Calculations on rhombohedral Be₄SiGe in R3̄m with DFT-PBEsol yield a lowest zone-centre optic mode frequency (negative when imaginary) of -61.83 cm-1.
With DFT-HSE06, we obtain for trigonal Co₂AlSi₂ in P3̄m1 (-0.75% (101̄0) biaxial strain) a lowest zone-centre optic mode frequency (negative when imaginary) of 234.1 cm-1.
Calculations on tetragonal HfPtCu₂ in P4/mmm with DFT-PBEsol yield a lowest zone-centre optic mode frequency (negative when imaginary) of 87.04 cm-1.
With DFT-r2SCAN, we obtain for trigonal CoPdCu₂In in P3m1 (remark: not the ground state) a lowest zone-centre optic mode frequency (negative when imaginary) of 105.7 cm-1.
Calculations on monoclinic Ag₂CuAl₃ in Pm with EAM (force field) (remark: doubtful: it relaxed to a cell whose proportions differ from the given one's by over 8%) yield a lowest zone-centre optic mode frequency (negative when imaginary) of 75.80 cm-1.
Calculations on hexagonal CSi₃ in P6̄m2 (+1.5% (0001) biaxial strain) with MEAM (force field) yield a lowest zone-centre optic mode frequency (negative when imaginary) of -26.39 cm-1.
With MACE-MPA-0+D3(BJ) (machine-learned potential), we obtain for rhombohedral Ca₃Sb₂S₄Te₂ in R3̄m (-0.75% (0001) biaxial strain) a lowest zone-centre optic mode frequency (negative when imaginary) of 30.93 cm-1.
With PET-MAD-S 1.6 (machine-learned potential), we obtain for tetragonal Li₂RaGeSe₄ in I4̄2m (-1.6% (001) biaxial strain) a lowest zone-centre optic mode frequency (negative when imaginary) of 49.39 cm-1.
Calculations on NiAs-type IrSn (+0.5% (112̄0) biaxial strain) with DFT-PBEsol yield a lowest zone-centre optic mode frequency (negative when imaginary) of 103.3 cm-1.
With SevenNet-l3i5 (machine-learned potential), we obtain for rhombohedral BaMg₂As₂O₈ in R3̄ a lowest zone-centre optic mode frequency (negative when imaginary) of 66.19 cm-1.
With DFT-r2SCAN, we obtain for tetragonal SrAgBi in I4₁md (pressure: 4 GPa) a lowest zone-centre optic mode frequency (negative when imaginary) of 20.56 cm-1.
With DFT-PBEsol, we obtain for NH4At in Imm2 (-2% biaxial strain in the (001) plane) (remark: doubtful: two programs disagree under PBEsol) a lowest zone-centre optic mode frequency (negative when imaginary) of -73.53 cm-1.
Calculations on Sc5Co4Pd in P4/mmm with DFT-PBEsol yield a lowest zone-centre optic mode frequency (negative when imaginary) of 57.43 cm-1.
Calculations on Ta4CoSi in I422 with MACE-MPA-0 (machine-learned potential) yield a lowest zone-centre optic mode frequency (negative when imaginary) of 80.87 cm-1.
Calculations on monoclinic AlB₃NAs₃ in Pm with DFT-r2SCAN yield a lowest zone-centre optic mode frequency (negative when imaginary) of -105.5 cm-1.
Calculations on rhombohedral Ti₂WB₆ in R3̄m with HISS yield a lowest zone-centre optic mode frequency (negative when imaginary) of 217.1 cm-1.